[transition-state theory on rev-vdW-DF2//r²SCAN+rVV10] bare Ru(0001) slab, H2O adsorbed on a full inhibitor layer of benzenethiol (bound by PhSH → C6H5S* + ½ H2; 1.9 per nm²), surface cell area 1.57 nm² (remark: r2SCAN+rVV10 missed its lab check on layers' densities and losses): Arrhenius activation energy of molecular desorption (250 °C) = 0.22 eV, log10 of the rate constant of molecular desorption in s⁻¹ (150 °C) = 11.7, log10 of the rate constant of molecular desorption in s⁻¹ (250 °C) = 12.3, log10 of the rate constant of molecular desorption in s⁻¹ (350 °C) = 12.6, log10 of the rate constant of molecular desorption in s⁻¹ (450 °C) = 12.8
[transition-state theory on r²SCAN+rVV10] bare Cu(111) slab, tetraisopropoxohafnium adsorbed on a full inhibitor layer of acetic acid (bound by AcOH → C2H3O2* + ½ H2; 6.7 per nm²), less one molecule per cell,, surface cell area 1.48 nm² (remark: not checked against measurements; with estimated vibrations): Arrhenius activation energy of molecular desorption (250 °C) = 0.79 eV, log10 of the prefactor of molecular desorption in s⁻¹ (250 °C) = 19.9, log10 of the rate constant of molecular desorption in s⁻¹ (150 °C) = 10.4, log10 of the rate constant of molecular desorption in s⁻¹ (250 °C) = 12.2
[transition-state theory on optB88-vdW//r²SCAN+rVV10] bare W(110), bis(cyclopentadienyl)dihydridomolybdenum adsorbed on a full inhibitor layer of butanethiol (bound by BuSH → C4H9S* + ½ H2; 6.1 per nm²), less one molecule per cell,, 1.48 nm² cell (remark: not checked against measurements; the reference layer relaxed to a lower form; with estimated vibrations): Arrhenius activation energy of molecular desorption (250 °C) = 0.61 eV, log10 of the rate constant of molecular desorption in s⁻¹ (150 °C) = 9.7, log10 of the rate constant of molecular desorption in s⁻¹ (250 °C) = 11.2, log10 of the rate constant of molecular desorption in s⁻¹ (350 °C) = 12.1
[transition-state theory on rev-vdW-DF2//r²SCAN+rVV10] bare TiN(100), MoCl5 adsorbed on a full inhibitor layer of butylsilane (bound by SiH3(nBu) → SiC4H11* + ½ H2; 5.6 per nm²), less one molecule per cell,, 1.78 nm² cell (remark: not checked against measurements; the adsorbed precursor is ionized, so this holds only at about one per cell; with estimated vibrations): Arrhenius activation energy of molecular desorption (400 °C) = 0.77 eV, log10 of the rate constant of molecular desorption in s⁻¹ (250 °C) = 9.4, log10 of the rate constant of molecular desorption in s⁻¹ (400 °C) = 11.1, log10 of the rate constant of molecular desorption in s⁻¹ (550 °C) = 12.1
[transition-state theory on ωB97M-V//r²SCAN+rVV10] amorphous Si3N4 surface with 4.3 NH2 nm⁻² and 4.3 NH nm⁻², bis(1-dimethylamino-2-propoxo)nickel adsorbed, surface cell area 2.33 nm² (remark: not checked against measurements; a lower, reacted state exists; one patch of a glass that a learned potential made; the slab has a lower form): Arrhenius activation energy of molecular desorption (250 °C) = 1.20 eV, log10 of the rate constant of molecular desorption in s⁻¹ (150 °C) = 4.4, log10 of the rate constant of molecular desorption in s⁻¹ (250 °C) = 7.1, log10 of the rate constant of molecular desorption in s⁻¹ (350 °C) = 9.0, log10 of the rate constant of molecular desorption in s⁻¹ (450 °C) = 10.3
[transition-state theory on HSE06-D3(BJ)//r²SCAN+rVV10] amorphous Al2O3 surface with an OH density of 7.2 nm⁻², diethylzinc adsorbed on a full inhibitor layer of aniline (bound by aniline + OH* → C6H6N* + H2O; 4.5 per nm²), less one molecule per cell,, surface cell area 1.11 nm² (remark: not checked against measurements; crowded by its periodic images; one patch of a glass that a learned potential made; the slab has a lower form; with estimated vibrations): Arrhenius activation energy of molecular desorption (250 °C) = 0.52 eV, log10 of the rate constant of molecular desorption in s⁻¹ (150 °C) = 10.8, log10 of the rate constant of molecular desorption in s⁻¹ (250 °C) = 12.0, log10 of the rate constant of molecular desorption in s⁻¹ (350 °C) = 12.8
[transition-state theory on rev-vdW-DF2//r²SCAN+rVV10] bare Mo(110) slab, AlCl3 adsorbed on a full inhibitor layer of aniline (bound by aniline → C6H6N* + ½ H2; 2.6 per nm²), surface cell area 1.54 nm² (remark: not checked against measurements; with estimated vibrations): Arrhenius activation energy of molecular desorption (250 °C) = 1.52 eV, log10 of the rate constant of molecular desorption in s⁻¹ (150 °C) = -1.3, log10 of the rate constant of molecular desorption in s⁻¹ (250 °C) = 2.2, log10 of the rate constant of molecular desorption in s⁻¹ (350 °C) = 4.6
[transition-state theory on r²SCAN+rVV10] amorphous HfO2 surface with an OH density of 6.7 nm⁻², HfCl4 adsorbed on a full inhibitor layer of methanethiol (bound by MeSH + OH* → CH3S* + H2O; 3.3 per nm²), less one molecule per cell,, surface cell area 1.19 nm² (remark: not checked against measurements; one patch of a glass that a learned potential made; with estimated vibrations): Arrhenius activation energy of molecular desorption (250 °C) = 1.59 eV, log10 of the prefactor of molecular desorption in s⁻¹ (250 °C) = 17.8, log10 of the rate constant of molecular desorption in s⁻¹ (150 °C) = -1.1, log10 of the rate constant of molecular desorption in s⁻¹ (250 °C) = 2.5, log10 of the rate constant of molecular desorption in s⁻¹ (350 °C) = 5.0
[transition-state theory on HSE06-D3(BJ)//r²SCAN+rVV10] amorphous SiO2 surface with an OH density of 4.1 nm⁻², (cyclopentadienyl)tris(dimethylamido)hafnium adsorbed on a full inhibitor layer of CF3COOH (bound by CF3COOH + OH* → C2O2F3* + H2O; 3.4 per nm²), less one molecule per cell,, surface cell area 1.45 nm² (remark: not checked against measurements; one patch of a glass that a learned potential made; the slab has a lower form; with estimated vibrations): Arrhenius activation energy of molecular desorption (250 °C) = 0.66 eV, log10 of the rate constant of molecular desorption in s⁻¹ (150 °C) = 11.2, log10 of the rate constant of molecular desorption in s⁻¹ (250 °C) = 12.7
[transition-state theory on rev-vdW-DF2//r²SCAN+rVV10] disordered RuO2 layer on Ru(0001), with 3.8 OH per nm² (a model of ruthenium's native oxide), tetrakis(dimethylamido)zirconium adsorbed, 1.57 nm² cell (remark: not checked against measurements; includes a change of the surface's moments; includes a rearrangement of the surface; its electronic state is in doubt; one patch of a glass that a learned potential made): Arrhenius activation energy of molecular desorption (250 °C) = 2.93 eV, log10 of the rate constant of molecular desorption in s⁻¹ (150 °C) = -12.0, log10 of the rate constant of molecular desorption in s⁻¹ (250 °C) = -5.3, log10 of the rate constant of molecular desorption in s⁻¹ (350 °C) = -0.8, log10 of the rate constant of molecular desorption in s⁻¹ (450 °C) = 2.5
[transition-state theory on optB88-vdW//r²SCAN+rVV10] clean NiSi(010) (Pnma setting, b the shortest axis), MoO2Cl2 adsorbed, surface cell area 1.13 nm² (remark: not checked against measurements; a structure isn't fully relaxed; includes a rearrangement of the surface; the adsorbed molecule has a nearly broken bond; the slab has a lower form): Arrhenius activation energy of molecular desorption (250 °C) = 2.88 eV, log10 of the rate constant of molecular desorption in s⁻¹ (150 °C) = -16.6, log10 of the rate constant of molecular desorption in s⁻¹ (250 °C) = -10.0, log10 of the rate constant of molecular desorption in s⁻¹ (350 °C) = -5.5, log10 of the rate constant of molecular desorption in s⁻¹ (450 °C) = -2.3
[transition-state theory on r²SCAN+rVV10] pristine Si–Co–Si trilayer-terminated CoSi2(111), MoO2Cl2 adsorbed on a full inhibitor layer of aniline (bound by aniline → C6H6N* + H*; 3.6 per nm²), less one molecule per cell,, surface cell area 1.10 nm² (remark: not checked against measurements; with estimated vibrations): Arrhenius activation energy of molecular desorption (400 °C) = 2.84 eV, log10 of the prefactor of molecular desorption in s⁻¹ (400 °C) = 19.3, log10 of the rate constant of molecular desorption in s⁻¹ (250 °C) = -8.1, log10 of the rate constant of molecular desorption in s⁻¹ (400 °C) = -2.0, log10 of the rate constant of molecular desorption in s⁻¹ (550 °C) = 1.9